Computed values

Compound	Symmetry	Method	Result
PtAg₆	No. 166	r²SCAN	ε″ (interband, 0.5 eV) 113; ε″ (interband, 0.75 eV) 31; ε″ (interband, 1 eV) 13; ε″ (interband, 1.25 eV) 7.9; ε″ (interband, 1.5 eV) 7.4; ε″ (interband, 2 eV) 8.3
Au₂Zn₈Sn	No. 12	r²SCAN	ε″ (interband, 3 eV) 5.1; ε″ (interband, 5 eV) 2.5
Mg4Ga3	P63/m	r²SCAN	ε″ (interband, 0.5 eV) 239; ε″ (interband, 0.75 eV) 156; ε″ (interband, 1 eV) 86; ε″ (interband, 1.25 eV) 64; ε″ (interband, 1.5 eV) 45; ε″ (interband, 2 eV) 20
La₃Pd₂Pt₂Ge₄	No. 71	r²SCAN	ε″ (interband, 3 eV) 9.4; ε″ (interband, 5 eV) 8.6
Ba3Au2Zn4	C2/m	r²SCAN	ε″ (interband, 0.5 eV) 50; ε″ (interband, 0.75 eV) 35; ε″ (interband, 1 eV) 35; ε″ (interband, 1.25 eV) 28; ε″ (interband, 1.5 eV) 17; ε″ (interband, 2 eV) 10
CrRh₈	No. 139	r²SCAN	ε″ (interband, 3 eV) 19; ε″ (interband, 5 eV) 4.5
Ni₂CoTe₂	No. 72	r²SCAN	ε″ (interband, 0.5 eV) 60; ε″ (interband, 0.75 eV) 51; ε″ (interband, 1 eV) 42; ε″ (interband, 1.25 eV) 31; ε″ (interband, 1.5 eV) 28; ε″ (interband, 2 eV) 20
NdAg₂Ge₂	No. 139	r²SCAN	ε″ (interband, 0.5 eV) 28; ε″ (interband, 0.75 eV) 33; ε″ (interband, 1 eV) 41; ε″ (interband, 1.25 eV) 28; ε″ (interband, 1.5 eV) 20; ε″ (interband, 2 eV) 13
SrCu₅Au₇	No. 44	r²SCAN	ε″ (interband, 3 eV) 8.5; ε″ (interband, 5 eV) 4.4
Ca₂Pd₃Zn	No. 166	r²SCAN	ε″ (interband, 0.5 eV) 35; ε″ (interband, 0.75 eV) 46; ε″ (interband, 1 eV) 34; ε″ (interband, 1.25 eV) 31; ε″ (interband, 1.5 eV) 29; ε″ (interband, 2 eV) 14
V₂RhPd	No. 123	r²SCAN	ε″ (interband, 3 eV) 20; ε″ (interband, 5 eV) 9.0
CaInAs	No. 129	r²SCAN+rVV10	ε″ (interband, 0.5 eV) 7.5; ε″ (interband, 0.75 eV) 11; ε″ (interband, 1 eV) 12; ε″ (interband, 1.25 eV) 11; ε″ (interband, 1.5 eV) 10; ε″ (interband, 2 eV) 8.7
ScHf₂Ti₃N₆	No. 12	r²SCAN	ε″ (interband, 3 eV) 2.5; ε″ (interband, 5 eV) 5.5
Ba₂Au₄ZnGe₃	No. 115	r²SCAN	ε″ (interband, 3 eV) 10; ε″ (interband, 5 eV) 5.8
YCo₂Ga₅	No. 71	r²SCAN	ε″ (interband, 0.5 eV) 51; ε″ (interband, 0.75 eV) 44; ε″ (interband, 1 eV) 31; ε″ (interband, 1.25 eV) 24; ε″ (interband, 1.5 eV) 19; ε″ (interband, 2 eV) 17
Pd5Ga	Cmmm	r²SCAN	ε″ (interband, 0.5 eV) 83; ε″ (interband, 0.75 eV) 60; ε″ (interband, 1 eV) 47; ε″ (interband, 1.25 eV) 41; ε″ (interband, 1.5 eV) 30; ε″ (interband, 2 eV) 17
Ti4CN3	P2/c	r²SCAN	ε″ (interband, 3 eV) 6.2; ε″ (interband, 5 eV) 9.4
Sc₅MgAs₆	No. 12	r²SCAN	ε″ (interband, 3 eV) 13; ε″ (interband, 5 eV) 8.1
Ca₃MnAl₃Si₂	No. 189	r²SCAN	ε″ (interband, 3 eV) 16; ε″ (interband, 5 eV) 6.6
TaW₃B₄	No. 25	r²SCAN	ε″ (interband, 0.5 eV) 68; ε″ (interband, 0.75 eV) 55; ε″ (interband, 1 eV) 44; ε″ (interband, 1.25 eV) 32; ε″ (interband, 1.5 eV) 26; ε″ (interband, 2 eV) 15
Ca₂Pd₅Cu₂Ge	No. 127	r²SCAN	ε″ (interband, 3 eV) 12; ε″ (interband, 5 eV) 5.3
Pd7InBi2As2	C2/m	r²SCAN	ε″ (interband, 3 eV) 11; ε″ (interband, 5 eV) 4.9
Y₄Cu₂ZnAl	No. 166	r²SCAN	ε″ (interband, 3 eV) 11; ε″ (interband, 5 eV) 5.8
Rh₂MnSi	No. 123	r²SCAN	ε″ (interband, 0.5 eV) 13; ε″ (interband, 0.75 eV) 19; ε″ (interband, 1 eV) 45; ε″ (interband, 1.25 eV) 31; ε″ (interband, 1.5 eV) 28; ε″ (interband, 2 eV) 29